Q: What does r2SCAN+rVV10 give for a single Ru adatom on Bi-substituted Mo(110) (Bi in 1/4 of the top layer) (remark: the adatom is metastable, as it's lower once it enters or rearranges the surface; the adatom is partly embedded, or the surface buckles under it; the added element's arrangement is assumed)?
A: The d_min(adatom–Mo) at the lowest-energy adsorption site is 2.37 Å, the adatom z coordinate at its ground-state site, with the clean surface's topmost atom at z = 0 is 0.65 Å, the q_Bader at the most stable adsorption site is -0.61 e and the absolute Hirshfeld spin moment of the adatom at its most stable site is 0.00 Bohr magnetons.